Computed values

Within HSE06 on r2SCAN geometries, an O atom (bonded to 1 In, 1 Ga and 1 Zn at 1.81 to 2.13 Å) in InGaZnO₄ (amorphous, low density, 4.75 g/cm³) (sample 8, generated by quenching, no defect introduced) (remark: such values missed their lab check; a learned potential made the glass) is found to have a ¹⁷O C_Q of 5.92 MHz.

Within LAK on r2SCAN geometries, an O atom (of a hydroxyl; neighbours Ga at 1.88 Å (which has 4 O), In at 2.14 Å (5 O); H at 1.007 Å; 1.01 Å from the defect) at interstitial H (charge +1; as a hydroxyl; nearest metals Ga at 2.4 Å, In at 2.7 Å, In at 2.7 Å, Ga at 3.0 Å and Zn at 3.3 Å) in amorphous In-Ga-Zn oxide (In:Ga:Zn = 1:3:2) (remark: such values missed their lab check; a learned potential made the glass) is found to have a ¹⁷O C_Q of 5.69 MHz and a quadrupolar asymmetry of 0.68.